Simulation summary

Formula  Case  Method  Equilibrium length of the newly formed F-Ti bond in the optimized product structure [Å]  Equilibrium length of the newly formed C-O bond in the optimized product structure [Å]
adsorbate-free anatase TiO2(101)  ligand transfer O* + CF4 → O-CF3* + F*, which hands F to a top Ti atom (originally bonded to 5 O), 1.55 nm² cell  r2SCAN+rVV10  1.77  1.32